Simulation summary

Crystal, Space group, System, Method, Remark, Result, expt.
Nb2Pt3, Fmmm, -, r²SCAN, -, density of states N(E) averaged over approximately EF ± 0.4 eV 0.580 states/eV per atom, -
ScAgZn2, Fm-3m, -, AM05, -, density of states N(E) averaged over approximately EF ± 0.4 eV 0.377 states/eV per atom, -
Mn2Pd12BiSb, I4/mmm, -, r²SCAN, -, density of states N(E) averaged over approximately EF ± 0.4 eV 0.611 states/eV per atom; spin polarization near the Fermi level -1.79 %; maximum spin magnetic moment on a single atom 4.208 μ_B; mixing enthalpy with respect to P4/mmm MnPd6Bi and P4/mmm MnPd6Sb 2.264 meV atom⁻¹, -
manganese mononitride, I4/mmm, -, GGA-PBEsol, -, density of states N(E) averaged over approximately EF ± 0.4 eV 0.543 states/eV per atom; maximum spin magnetic moment on a single atom 2.770 μ_B, "MnN (θ, tetragonally distorted rocksalt, I4/mmm): ordered moment = 3.3 μB (for Mn, 298 K, neutron powder diffraction)"
rock-salt zirconium(III) nitride, -, -, rev-vdW-DF2, -, density of states N(E) averaged over approximately EF ± 0.4 eV 0.327 states/eV per atom, -
Hf3ZrNb2N6, P-6m2, "neutral Hf vacancy (site 1 of 2), 48-atom cell", r²SCAN, -, density of states N(E) averaged over approximately EF ± 0.4 eV 0.268 states/eV per atom, -
ScPdZn4, F-43m, "point defect V(Sc)[0], calculated in a cell of 24 atoms", HSE12s, doubtful, density of states N(E) averaged over approximately EF ± 0.4 eV 0.333 states/eV per atom, -
A15 V3Sn, Pm-3n, "Au substituting for Sn, 1 in 8", WC, -, density of states N(E) averaged over approximately EF ± 0.4 eV 1.343 states/eV per atom, -
La4PdPSeS, P2/m, -, GGA-PBEsol, -, density of states N(E) averaged over approximately EF ± 0.4 eV 0.613 states/eV per atom; Hill shear modulus 33.47 GPa; Young's modulus E in the Hill approximation 87.68 GPa; frequency of the highest optical mode at Γ in the computed cell 265.9 cm^-1; mixing enthalpy with respect to P2/m La4PdPS2 and P2/m La4PdPSe2 1.271 meV atom⁻¹; Poisson's ratio νH in the Hill approximation 0.310, -
USeTe, Pnma, -, vdW-DF2, -, density of states N(E) averaged over approximately EF ± 0.4 eV 1.194 states/eV per atom; spin polarization near the Fermi level 90.26 %; maximum spin magnetic moment on a single atom 2.109 μ_B, -
Y4BiAs2Se, P2/m, "point defect V(As)[0] (site 1 of 2), calculated in a cell of 32 atoms", DFT-LDA, -, density of states N(E) averaged over approximately EF ± 0.4 eV 0.336 states/eV per atom, -
Au3Ag2In, Pmmn, -, GGA-PBEsol, -, density of states N(E) averaged over approximately EF ± 0.4 eV 0.279 states/eV per atom, -
D024 TiPd3, P6_3/mmc, "point defect Au(Pd) (site 1 of 2), 1 of 36 replaced", r2SCAN+SOC, -, density of states N(E) averaged over approximately EF ± 0.4 eV 0.508 states/eV per atom, -
rock-salt gallium monotelluride, Fm-3m, "point defect Zn(Ga), 1 of 27 replaced", vdW-DF3-opt2, doubtful, density of states N(E) averaged over approximately EF ± 0.4 eV 0.443 states/eV per atom, -
SrAg8Ga4, P-1, "Li substituting for Ag (10-fold site), 1 in 16", r²SCAN, -, density of states N(E) averaged over approximately EF ± 0.4 eV 0.288 states/eV per atom, -
YPd4P2, P4_2/mnm, "point defect Pd(P)[0], calculated in a cell of 28 atoms", GGA-PBEsol, -, density of states N(E) averaged over approximately EF ± 0.4 eV 0.568 states/eV per atom, -
NbRhPtPd, I-4m2, "point defect Nb(Pd)[0], calculated in a cell of 32 atoms", r2SCAN+SOC, -, density of states N(E) averaged over approximately EF ± 0.4 eV 0.588 states/eV per atom, -
CoCuSnBi, P3m1, "point defect V(Cu)[0], calculated in a cell of 36 atoms", DFT-LDA, -, density of states N(E) averaged over approximately EF ± 0.4 eV 0.718 states/eV per atom, -
YPtAuIn, F-43m, "neutral Y-on-Pt antisite, 32-atom cell", SCAN+rVV10, -, density of states N(E) averaged over approximately EF ± 0.4 eV 0.446 states/eV per atom, -
SrMg8Zn4, I4/mmm, "point defect V(Sr)[0], calculated in a cell of 52 atoms", r²SCAN, -, density of states N(E) averaged over approximately EF ± 0.4 eV 0.383 states/eV per atom, -
Mg7Au, Fm-3m, -, MN12-SX, doubtful, density of states N(E) averaged over approximately EF ± 0.4 eV 0.384 states/eV per atom, -
PtPdAg14, Amm2, "point defect V(Ag)[0] (site 4 of 7), calculated in a cell of 32 atoms", GGA-PBEsol, -, density of states N(E) averaged over approximately EF ± 0.4 eV 0.319 states/eV per atom, -
RuNi5Al6, Cmmm, -, DFT-LDA, -, density of states N(E) averaged over approximately EF ± 0.4 eV 0.465 states/eV per atom, -
BaCuZnAl, R3m, -, r²SCAN, -, density of states N(E) averaged over approximately EF ± 0.4 eV 0.525 states/eV per atom, -